Simulation summary

- wurtzite GaN (space group P6_3mc, No. 186), Si–vacancy complex (Si_Ga–V_Ga), net magnetization 1 μB (q = -1), 0 μB (q = -2): HISS + one-dimensional multiphonon theory with HSE06 coupling (remark: from an extrapolated curve; other routes probably dominate; such values missed their lab check badly, and real capture can be far faster) direct nonradiative multiphonon hole capture cross section at room temperature, initial charge state -2 7.6e-21 cm²